First-principles data

Rb3CoRh2S6 [C2/m] was studied in r²SCAN, where its nearest neighbours (Co–S) equals 2.34 Å, its nearest neighbours (Rh–S) equals 2.41 Å and its nearest neighbours (Rb–S) equals 3.20 Å.
Within r²SCAN, monoclinic Al₃Rh₇ [C2/m] is found to have a nearest neighbours (Rh–Al) of 2.48 Å.